Calculated properties

[HSE06 hybrid DFT] Zr2Ru (space group P-3m1): density of states within about 0.2 eV of the Fermi level = 0.995 states/eV per atom